Compound & Symmetry & System & Functional & Remark & Result & measured \\
\hline
WMo4Se10 & Cm & - & HSEsol & - & calculated Eg 1.36 eV & Mo0.8W0.2Se2 (alloy, P63/mmc): smallest direct gap 1.55 eV (single crystal, 300 K, A exciton transition energy, exciton binding not added, piezoreflectance) \\
Zr2TaSe6 & R-3 & - & PET-OMat-S (machine-learned potential) & doubtful: it includes the strain energy of another functional's geometry & formation enthalpy -1.15 eV/atom & - \\
rhombohedral Cu2PdY4Zn(11-20) surface & R-3m & 9.8 Å thin film & HSE06 & - & work function 3.30 eV & - \\
monoclinic CuHg2InSe4(010) surface & Cm & 4.2 Å thin film & PBEsol & - & calculated minimum direct energy gap 1.217 eV & - \\
monoclinic Mg5P8 & C2/m & - & HISS & - & calculated largest gap near EF 1.583 eV; calculated occupied-unoccupied gap 1.583 eV & - \\
Pt2Bi3Te & P-3 & - & optB88-vdW & - & electronic DOS in a window of about ±0.4 eV centered on the Fermi energy 0.471 states/eV per atom & - \\
rock-salt CTh & - & substitutional B on the C site, 1 of 16 replaced & PBEsol & - & electronic DOS in a window of about ±0.4 eV centered on the Fermi energy 0.555 states/eV per atom & - \\
cubic AlCa3O & Pm-3m & substitutional Zn on the Ca site, 1 of 24 replaced & r2SCAN & - & unit-cell parameter a 4.814 Å; average distance from the dopant site to its 2 nearest neighbors 2.662 Å; per-atom volume change ΔV/V0 -0.607 % & - \\
AuIr2Mg3Y3 & - & (10-10)-oriented film, thickness ≈ 13 Å, indices referred to the ordered cell, La substituted for the outermost Y & HSE12s & - & electronic DOS in a window of about ±0.2 eV centered on the Fermi energy 0.523 states/eV per atom & - \\
TaNb3C2 & Pmn21 & (100) surface, 4.6 Å film & HSE06 & - & calculated Eg 0.00 eV & - \\
rutile HfO2 & P42/mnm & (001) surface, 4.8 Å film & LAK & doubtful: it includes the strain energy of another functional's geometry & surface energy σ 2.60 J m-2 & - \\
BaGa5 & - & (10-10)-oriented film, about 8 Å thick, with gold in place of the outermost gallium & rMS-RPBEl & doubtful & electronic DOS in a window of about ±0.2 eV centered on the Fermi energy 0.406 states/eV per atom & - \\
Ba3Lu2O6 & I4/mmm & (101) surface, 8.4 Å film & WC & - & ionisation energy 3.83 eV & - \\
orthorhombic CuGeO3 & - & - & r²SCAN+rVV10 & not the ground state & largest atomic spin magnetic moment 0.715 Bohr magnetons & - \\
Sr2IrNiO6 & I4/m & - & r²SCAN+rVV10 & - & largest atomic spin magnetic moment 1.774 Bohr magnetons & - \\
rhombohedral Mo6V(0001) surface & R-3m & 12.6 Å thin film & HSE06 & - & electronic DOS in a window of about ±0.2 eV centered on the Fermi energy 0.669 states/eV per atom & - \\
Ta2NbWC4 & P4mm & (110) surface, 4.4 Å film & r²SCAN+SOC & - & work function 3.50 eV & - \\
tetragonal MgNa2Se4Sn(100) surface & I-4 & 13.8 Å thin film & LDA & - & EA 4.18 eV & - \\
MnFe3B4 & Pmm2 & Cu substituting for Fe (site 3 of 3), 1 in 12 & r2SCAN & - & electronic DOS in a window of about ±0.4 eV centered on the Fermi energy 0.414 states/eV per atom; spin polarization near EF -32.99 %; net spin magnetic moment per cell 30.74 Bohr magnetons; largest atomic spin magnetic moment 2.459 Bohr magnetons & - \\
orthorhombic InMgNi(010) surface & Pnma & 4.3 Å thin film & r2SCAN & - & average nearest-neighbor distance ⟨dNN⟩ 2.474 Å; slab thickness between the outermost nuclei 2.498 Å; minimum interatomic distance 2.327 Å & - \\
tetragonal Br5Cs2ITi(100) surface & I4mm & 15.3 Å thin film & PBEsol & - & EA 4.79 eV & - \\
orthorhombic CoMo2Ni2Si4 & Imm2 & - & r2SCAN & - & electronic DOS in a window of about ±0.4 eV centered on the Fermi energy 0.470 states/eV per atom; GH 72.89 GPa; Hill Young's modulus EH 193.9 GPa; isotropic Poisson ratio (VRH) 0.330; longitudinal wave velocity of the polycrystalline aggregate 6.700 km/s; polycrystalline transverse sound velocity 3.373 km/s & - \\
rhombohedral Ni7Y2 & R-3m & - & MACE-MPA-0 (machine-learned potential) & - & formation enthalpy -0.37 eV/atom & - \\
tetragonal AgCCrY2 & P4/mmm & neutral Ag vacancy defect, 30-atom supercell, referenced to the pure elements & r2SCAN & - & defect formation energy 1.62 eV & - \\
NbW2Mo3 & Cmmm & neutral W vacancy, 36-atom cell, from the pure elements & HSE06 & doubtful: it includes the strain energy of another functional's geometry & defect formation energy 4.57 eV & - \\
monoclinic MgO4Zn3(100) surface & C2/m & 11.0 Å thin film & HSE06 & - & surface energy σ 0.68 J m-2 & - \\
TiTaW2 & Imm2 & - & HSE06 & - & electronic DOS in a window of about ±0.2 eV centered on the Fermi energy 0.669 states/eV per atom; Fermi velocity averaged over the Fermi surface 5.269 10⁵ m/s & - \\
trigonal InN2Sc & P3m1 & - & MACE-MPA-0 (machine-learned potential) & - & cell volume per atom 15.1 Å^3/atom & - \\
orthorhombic HfMoN2(100) surface & Pnma & 5.4 Å thin film & PBEsol & - & surface energy σ 2.98 J m-2 & - \\
hexagonal Al3AsSb2(10-10) surface & P63mc & 11.0 Å thin film & HSEsol & doubtful: it includes the strain energy of another functional's geometry & surface energy σ 0.59 J m-2 & - \\
monoclinic CdGe2Na6(010) surface & C2/m & 5.2 Å thin film & vdW-DF-cx & doubtful: it includes the strain energy of another functional's geometry & surface energy σ 0.46 J m-2 & - \\
orthorhombic GeNbNi(010) surface & Pnma & 5.6 Å thin film & SG4 & doubtful: it includes the strain energy of another functional's geometry & surface energy σ 2.67 J m-2 & - \\